| Formula | Symmetry | System | Method | Remark | Result |
|---|---|---|---|---|---|
| NbNiB2 | Pnma | (001)-oriented surface, 12.2 Å slab | HSE | - | DOS near EF (about ±0.2 eV) 0.365 states/eV per atom |
| Ni3Au2In2 | R-3m | - | GGA-PBEsol | - | theoretical bandgap energy 0.00 eV |
| Sr2Ca3Zn2 | P-1 | neutral Sr-on-Ca antisite (3-fold site), 35-atom cell | MS-PBEl | - | DOS near EF (about ±0.4 eV) 1.097 states/eV per atom |
| Hf2ZrS4Te2 | C2/m | sheet, 2 layers | HSE06+D3 | - | valence band maximum below the vacuum level 5.39 eV |
| Fe13Ge3 | Pm-3m | Be_Fe (site 1 of 4), 1/26 substitution | r²SCAN | doubtful: two programs disagree under PBEsol | net spin magnetic moment per cell 62.88 μ_B |
| Y3Cu | P4/mmm | Au_Cu, x_Au = 25% | r²SCAN | - | DOS near EF (about ±0.4 eV) 1.281 states/eV per atom |
| Fe7Co2 | P-3m1 | - | PBEsol+DMFT | - | maximum long-time d-shell magnetic moment in the paramagnetic phase 2.165 μ_B; maximum equal-time d-shell moment 2.541 μ_B |
| InAl2PSb2 | P3m1 | (11-20)-oriented surface, 8.5 Å slab | GGA-PBEsol | - | theoretical bandgap energy 0.80 eV |
| ordered Ga0.2Al0.8P0.2As0.8 | Cm | (010)-oriented surface, 8.0 Å slab | HISS | - | valence band maximum below the vacuum level 6.15 eV |
| Pd9ZnBi2 | P4/mmm | - | GGA-PBEsol | - | DOS near EF (about ±0.4 eV) 0.489 states/eV per atom |
| breyite (CaSiO3) | P-1 | - | HSE | - | theoretical widest DOS gap near the Fermi level EF 6.557 eV; theoretical highest occupied to lowest unoccupied eigenvalue gap 6.557 eV |
| CrIr5 | P4/mmm | - | GGA-PBEsol | - | DOS near EF (about ±0.4 eV) 0.922 states/eV per atom |
| Mn2Fe3Al3 | Immm | - | HSE | - | DOS near EF (about ±0.2 eV) 0.311 states/eV per atom |
| YbPt3 | Pm-3m | (111)-oriented surface, 7.0 Å slab | SOGGA | - | workfunction 4.38 eV |
| NaMgSb | P4/nmm | Ag substituting for Mg, 1 in 16 | r²SCAN | - | theoretical widest DOS gap near the Fermi level EF 1.413 eV; theoretical highest occupied to lowest unoccupied eigenvalue gap 0.000 eV |
| CaPdAgZn | R3m | - | GGA-PBEsol | - | DOS near EF (about ±0.2 eV) 0.378 states/eV per atom; average vF 8.320 10⁵ m/s; modulus of rigidity (Hill average) 25.55 GPa; Hill-averaged Young's modulus 66.34 GPa; C11 126.6 GPa; C12 59.55 GPa |